Computed values

r2SCAN meta-GGA gives the Sc-Pd-Ga-Sn compound ScPd2Ga2Sn [P-3m1] an interband ε2 (0.5 eV) of 65, an interband ε2 (0.75 eV) of 43, an interband ε2 (1 eV) of 32, an interband ε2 (1.25 eV) of 31, an interband ε2 (1.5 eV) of 27 and an interband ε2 (2 eV) of 17.